Simulation summary

At the rev-vdW-DF2 level, subsurface interstitial C under the ferromagnetic Ni(111) surface (2.1 C atoms/nm², most stable site up to 2.15 Å deep) shows a height of C above the clean surface's top atoms of -0.83 Å, a distance from C to the nearest Ni of 1.83 Å, a Bader charge of C of -0.68 e and a change in the slab's magnetic moment of -2.8 μB.